Q: What does GGA-PBEsol give for Mg4As2Te (P-6m2)?
A: The calculated E_g is 0.7 eV.